Calculated properties

Q: What does PBE0-D3(BJ)/SMD//B3LYP-D4 give for Si-Si bond cleavage in Si(SiH3)2(OH)-SiH3 (a cluster model of silicon) by F⁻ in aqueous solution (6 additional explicit water molecules, 1 M etchant, associative mechanism) (remark: this method missed its lab check)?
A: The Gibbs free energy of the reactant complex relative to the separated reactants at 25 °C is 10.4 kJ/mol, the ΔG of TS1 for Si-F bond formation at 25 °C with respect to the separate reactants is 52.3 kJ/mol, the ΔG of the first intermediate (adduct) vs. separated reactants at 25 °C is 34.0 kJ/mol, the Gibbs free energy of the second intermediate (bond cleaved, new group on the central atom) relative to the separated reactants at 25 °C is 57.1 kJ/mol and the Gibbs energy ΔG of the post-reactive complex relative to the reactants at infinite separation (25 °C) is -48.5 kJ/mol.

Task: estimate the HSE06-D3(BJ)//r2SCAN+rVV10 result for the reaction O-H* + Hf(NMe2)4 → O-Hf(NMe2)3* + HNMe2 (Hf(NMe2)4 = tetrakis(dimethylamido)hafnium) at a full inhibitor layer of butylphosphonic acid (bound by BuPO3H2 + OH* → PC4H10O3* + H2O; 3.4 per nm²), less one molecule per cell, on amorphous TiO2 film surface with an areal OH density of 4.1/nm² (in-plane cell area 1.46 nm²) (remark: not checked against measurements; an unconfirmed saddle; one patch of a glass that a learned potential made; the reference layer relaxed to a lower form).
Answer: E_TS relative to the separated reactants 0.21 eV, activation barrier from the adsorbed state 0.91 eV and transition-state energy difference between the inhibited and uninhibited surfaces (inhibited − uninhibited, each at its best site) 2.54 eV

Q: What does HSE give for an interstitial cobalt atom in diamond cubic elemental silicon (charge +1, spin 1, about Td symmetry, nucleus: Si with 4 Si at 2.35 to 2.36 Å, 4.52 Å from the atom with the most spin, mean of 12 alike) (remark: the isotropic part lacks core polarization)?
A: The isotropic hyperfine interaction with the ²⁹Si nucleus is -3.63 MHz and the A_dip(²⁹Si) (A∥ = A_iso + 2A_dip) is -0.50 MHz.

Q: What does transition-state theory on HSE06-D3(BJ)//r2SCAN+rVV10 give for the reaction O-H* + MoCl5 → O-MoCl4* + HCl at a full inhibitor layer of butylsilane (bound by SiH3(nBu) + H* → SiC4H11* + H2; 2.7 per nm²), less one molecule per cell, on amorphous Al2O3 film surface with an areal OH density of 7.2/nm² (1.11 nm² supercell, gas pressure 10 Pa) (remark: not checked against measurements; one patch of a glass that a learned potential made; the slab has a lower form; with estimated vibrations)?
A: The activation energy of the reaction from the adsorbed state, from the local Arrhenius slope at 400 °C is 0.98 eV, the log10 of the surface reaction rate constant relative to the adsorbed state, k in s⁻¹, T = 400 °C is 5.9, the log10 of the back-reaction rate constant in s⁻¹ at 400 °C is 10.8 and the log10 of the probability of reaction per gas-surface collision at 400 °C is -2.0.

Q: What does r2SCAN + SOC + Boltzmann transport with a constant relaxation time give for Mo2OsB2 (space group Pnnm, no. 58) (r2SCAN-relaxed structure, c < a < b) (remark: the same calculation in r2SCAN missed its lab check on Hall coefficients for a constant mean free path)?
A: The normal Hall coefficient at 295 K (low field along a, negative for n-type conduction) is -1.64 ×10⁻¹⁰ m³/C, the weak-field ordinary Hall coefficient at 295 K with the magnetic field along the b axis is -0.514 ×10⁻¹⁰ m³/C, the ordinary Hall coefficient R_0 in the low-field limit (T = 295 K, H ∥ c, negative for electrons) is 2.24 ×10⁻¹⁰ m³/C and the ordinary Hall effect (OHE) coefficient averaged over orientations at 295 K (weak field, negative for electrons) is 0.029 ×10⁻¹⁰ m³/C.

Task: estimate the PBE0-D3(BJ)//ωB97X-D3(BJ) result for the gas-phase dissociative ionization e⁻ + Mn(iPr-amd) → Mn⁺ + iPr-amd + 2 e⁻ (iPr-amd: N,N'-diisopropylacetamidinato) (remark: not checked against measurements).
Answer: thermochemical threshold at 0 K 10.05 eV

Task: estimate the r²SCAN result for Au at the coincidence interface of Cu(111) with bcc Ta(110) (substituting on the most open Cu site, one solute atom per 0.78 nm², matched at 14:10 surface cells, rotated by 10.2°, Ta strained by 3.1% and -2.7%) (remark: not checked against measurements; an idealized interface, with no sites tried inside the Ta).
Answer: ΔE_seg (bulk Cu substitutional reference, negative = exothermic segregation) -0.38 eV

Task: estimate the B2GP-PLYP-D3(BJ)//ωB97X-D3(BJ) result for the gas-phase dissociative electron attachment e⁻ + Pt(MeCp)Me2 → PtMe2 + MeCp⁻ (remark: not checked against measurements).
Answer: thermochemical threshold at 0 K 0.75 eV

Q: What does r²SCAN give for a Zn atom (neighbours O at 1.92, 1.93, 1.97 and 1.97 Å; nearest metal Ga at 2.93 Å; 4.37 Å from the defect) at an O vacancy holding one H (charge 0; as H on metal; the missing O was bonded to 2 In, 1 Ga and 1 Zn; nearest metals Zn at 2.1 Å, In at 2.2 Å, In at 2.2 Å, Ga at 2.2 Å and Zn at 3.4 Å) in a-In–Ga–Zn–O with cation ratio In:Ga:Zn = 2:1:3 (remark: a learned potential made the glass; this form is never the stable one in HSE06)?
A: The local s spin magnetization inside the PAW sphere is -0.003 electrons, the atomic p spin population (PAW sphere) is -0.003 electrons and the net spin of d character in the atom's projector augmented-wave sphere is 0.004 electrons.

Q: What does HSE06 + Boltzmann transport with a constant mean free path give for LaCoSi3 (space group I4mm) (r2SCAN structure) (remark: not checked against measurements)?
A: The transverse Lorentz-force magnetoresistance Δρ/ρ (mean over three axes, B × MFP = 100 T nm) is 0.71 %, the transverse Lorentz-force magnetoresistance Δρ/ρ (mean over three axes, B × MFP = 1000 T nm) is 31 %, the longitudinal orbital magnetoresistance Δρ/ρ at Bℓ = 100 T nm, averaged over three axes is 0.30 % and the longitudinal orbital magnetoresistance Δρ/ρ at Bℓ = 1000 T nm, averaged over three axes is 10 %.

Q: What does PBE0-D3(BJ)//ωB97X-D3(BJ) give for the gas-phase dissociative ionization e⁻ + BF3(thf) → BF2(thf) + F⁺ + 2 e⁻ (thf: tetrahydrofuran) (remark: not checked against measurements)?
A: The thermochemical threshold at 0 K is 24.65 eV.

Q: What does r2SCAN-D4//ωB97X-D3(BJ) give for gaseous MoMeCl4 (name: tetrachloro(methyl)molybdenum) (remark: not checked against measurements)?
A: The vertical ionization energy is 8.52 eV, the adiabatic ionization energy (rearranged cation) is 8.22 eV, the vertical electron affinity (VEA) is 2.96 eV, the adiabatic electron affinity EA_ad is 3.46 eV and the anion vertical electron detachment energy (VEDE) is 3.53 eV.